DFT results

[DFT (PBEsol)] copper in Fm-3m, atomic oxygen adsorbed on the (111) surface, surface: unreconstructed (557), step type: A, terrace width: 12.4 Å, step length per O: 7.6 Å, site: hcp hollow at step, coordination: 2 Cu (terrace) + 1 Cu (step foot) (remark: not checked against measurements; on a coarse k-mesh; may be a saddle): energy above its best site at the step = 0.44 eV